First-principles data

Pb2Sb2O4BrCl in Amm2, -1.6% uniaxial strain along [001] | r2SCAN | longest Cl bond length in the first coordination shell 3.723 Å | mean ε_trans 0.315 %
indium(I) chloride (InCl) in No. 63, biaxial ε_∥ = +0.75%, (001) plane | r2SCAN | longest Cl bond length in the first coordination shell 3.151 Å | out-of-plane strain ε_⊥ for the (001) orientation -0.775 %
Cd2I3Cl3 in No. 5, biaxial ε_∥ = +2%, (001) plane | PBEsol | longest Cl bond length in the first coordination shell 2.559 Å | out-of-plane strain ε_⊥ for the (001) orientation -1.348 %
PdS2Cl6 in No. 2, under 4 GPa pressure | HSE06+D3 | longest Cl bond length in the first coordination shell 2.288 Å | relative volume change -18.90 %
H2SeCl in No. 1, under 8 GPa pressure | rVV10 | longest Cl bond length in the first coordination shell 1.360 Å | relative volume change -27.76 %
K4IBrCl2F4 in No. 38, biaxial ε_∥ = -3%, (001) plane | r2SCAN (remark: doubtful: two programs disagree under PBEsol) | longest Cl bond length in the first coordination shell 2.739 Å
MoLuO4Cl in No. 2, biaxial ε_∥ = -1%, (001) plane | r2SCAN | longest Cl bond length in the first coordination shell 2.690 Å | out-of-plane strain ε_⊥ for the (001) orientation 0.783 %
B2Cl3I3 in No. 6, under 1.5 GPa pressure | HSE06+D3 | longest Cl bond length in the first coordination shell 1.731 Å | relative volume change -19.89 %